Cr2VO6 (P42/mnm)
functional: r2SCAN
contribution of {001} to the surface area of the equilibrium crystal shape (ECS): 0.0 %

PrThN2 (P4/mmm, No. 123)
functional: r2SCAN
contribution of {001} to the surface area of the equilibrium crystal shape (ECS): 32.8 %

Gd2BiO2 (I4/mmm)
functional: r2SCAN
contribution of {001} to the surface area of the equilibrium crystal shape (ECS): 2.5 %

Sr2Au2Hg (P4/mbm, No. 127)
functional: r²SCAN+rVV10
contribution of {001} to the surface area of the equilibrium crystal shape (ECS): 0.3 %

SrNiGa3 (I4mm, No. 107)
functional: r2SCAN
contribution of {001} to the surface area of the equilibrium crystal shape (ECS): 0.0 %

Zr2TaOs5B2 (P4/mbm, No. 127)
functional: r2SCAN
contribution of {001} to the surface area of the equilibrium crystal shape (ECS): 0.0 %

SnSi3 (P-4m2, No. 115)
functional: r²SCAN+rVV10
contribution of {001} to the surface area of the equilibrium crystal shape (ECS): 0.0 %

Sc4Sb2O (I4/mmm, No. 139)
functional: r²SCAN+rVV10
contribution of {001} to the surface area of the equilibrium crystal shape (ECS): 29.4 %

CoTh5Se4 (I4/m, No. 87)
functional: r2SCAN
contribution of {001} to the surface area of the equilibrium crystal shape (ECS): 22 %

La2Y2O (P4/mmm, No. 123)
functional: r²SCAN+rVV10
contribution of {001} to the surface area of the equilibrium crystal shape (ECS): 8.3 %

Ca2Cd3Se5 (I-4m2, No. 119)
functional: r²SCAN+rVV10
contribution of {001} to the surface area of the equilibrium crystal shape (ECS): 4.2 %

ThSiSe (I4/mmm, No. 139)
functional: r²SCAN+rVV10
contribution of {001} to the surface area of the equilibrium crystal shape (ECS): 48.2 %

LiNiIn4 (I4/mcm, No. 140)
functional: r²SCAN+rVV10
contribution of {001} to the surface area of the equilibrium crystal shape (ECS): 9.3 %